HSE run on Al2O2Se in Cmc21 finished: calculated Eg = 3.02 eV